First-principles data

## amorphous InGaZnO4 generated with a cooling rate of 270 K/ps, O atom (bonded to 1 In, 1 Ga and 2 Zn at 1.87 to 2.19 Å), melt-quench model no. 3, without defects
r²SCAN with semicore states results
remark: such values missed their lab check; a learned potential made the glass
¹⁷O quadrupole coupling C_Q (eQV_zz/h): -2.05 MHz

## a-In–Ga–Zn–O with cation ratio In:Ga:Zn = 1:3:2, O atom (bonded to 2 Ga and 1 Zn; 3.16 Å from the defect) at an O vacancy (charge 0; the missing O was bonded to 2 In and 1 Ga; nearest metals In at 1.6 Å, Ga at 1.9 Å, In at 2.0 Å, Ga at 3.2 Å and Ga at 3.2 Å)
LAK on r²SCAN geometries results
remark: such values missed their lab check; a learned potential made the glass
¹⁷O quadrupole coupling C_Q (eQV_zz/h): 5.39 MHz

## amorphous indium-zinc oxide (1:3 In:Zn), O atom (bonded to 1 In and 3 Zn; to 1 In and 4 Zn without the defect; 2.85 Å from the defect) at an O vacancy holding one H (charge -1; as H on metal; the missing O was bonded to 1 In and 3 Zn; nearest metals Zn at 1.9 Å, Zn at 2.0 Å, Zn at 2.1 Å, In at 2.1 Å and Zn at 3.0 Å)
DFT-r2SCAN results
remark: such values missed their lab check; a learned potential made the glass; it may ionize in a larger cell; metals trap two of the electrons, and in HSE06 such forms are almost never as stable as charge +1
¹⁷O quadrupole coupling C_Q (eQV_zz/h): 2.73 MHz
asymmetry parameter of the nuclear quadrupole interaction: 0.44

## a-In–Ga–Zn–O with cation ratio In:Ga:Zn = 10:1:1, O atom (bonded to 4 In; 3.28 Å from the defect) at an O vacancy holding one H (charge -1; as H on metal; the missing O was bonded to 3 In; nearest metals In at 2.1 Å, In at 2.2 Å, In at 2.4 Å, Ga at 2.9 Å and In at 3.5 Å)
HSE06 on r²SCAN geometries results
remark: such values missed their lab check; a learned potential made the glass; it may ionize in a larger cell; metals trap two of the electrons, and in HSE06 such forms are almost never as stable as charge +1; includes a lasting rearrangement of the glass
¹⁷O quadrupole coupling C_Q (eQV_zz/h): 3.17 MHz

## a-In–Ga–Zn–O with cation ratio In:Ga:Zn = 4:2:3, O atom (bonded to 4 In; 3.21 Å from the defect) at an O vacancy holding two H (charge +2; as one H on metal and a hydroxyl; the missing O was bonded to 3 In and 1 Zn; nearest metals In at 2.0 Å, Zn at 2.1 Å, In at 2.3 Å, In at 2.7 Å and Ga at 3.1 Å)
DFT-r2SCAN results
remark: such values missed their lab check; a learned potential made the glass; the sign means little, as η is near 1
¹⁷O quadrupole coupling C_Q (eQV_zz/h): 1.73 MHz
asymmetry parameter of the nuclear quadrupole interaction: 0.93

## amorphous indium-gallium oxide (1:1 In:Ga), O atom (bonded to 3 Ga at 1.83 to 1.88 Å), melt-quench model no. 2, without defects
DFT-r2SCAN results
remark: such values missed their lab check; a learned potential made the glass
¹⁷O quadrupole coupling C_Q (eQV_zz/h): 5.98 MHz
asymmetry parameter of the nuclear quadrupole interaction: 0.31

## a-In–Ga–Zn–O with cation ratio In:Ga:Zn = 4:1:1, O atom (bonded to 3 In and 1 Zn; 2.44 Å from the defect) at interstitial H (charge -1; as a hydroxyl; nearest metals In at 2.3 Å, Zn at 2.4 Å, In at 2.5 Å, Zn at 2.5 Å and In at 2.7 Å)
HSE06 on r²SCAN geometries results
remark: such values missed their lab check; a learned potential made the glass; it may ionize in a larger cell; metals trap two of the electrons, and in HSE06 such forms are almost never as stable as charge +1
¹⁷O quadrupole coupling C_Q (eQV_zz/h): 1.85 MHz

## amorphous In-Ga-Zn oxide (In:Ga:Zn = 3:1:2), O atom (bonded to 2 In and 2 Zn; 2.61 Å from the defect) at interstitial H (charge -1; as H on metal; nearest metals Zn at 1.7 Å, In at 2.0 Å, Ga at 2.9 Å, Zn at 2.9 Å and Zn at 3.2 Å)
HSE06 on r²SCAN geometries results
remark: such values missed their lab check; a learned potential made the glass; usually not the lowest form at this charge
¹⁷O quadrupole coupling C_Q (eQV_zz/h): -1.18 MHz